At the r2SCAN+rVV10 level, the reaction B-C + H2 → B-H + H-C of one molecule with one B-C bond in amorphous Si<sub>28</sub>B<sub>24</sub>N<sub>54</sub>C<sub>8</sub>H<sub>10</sub> cell representing SiBCN with 8 at.% H (at one 1.61 Å bond picked as typical, with the attacked B bonded to 2 N and 1 C, and the leaving C to 1 B and 3 Si at angles of 102°, 110° and 132° to the bond, in the product) (remark: the glass is a bond-switching model) shows a leaving-group distance d(B–C_lg) at the attacked B of 2.78 angstrom, a separation between the B under attack and the incoming molecule's attacking H of 1.20 angstrom, a H–H separation between the attacking and transferring atoms of the molecule of 2.24 angstrom and a distance of the transferred hydrogen atom from the leaving carbon atom of 1.09 angstrom.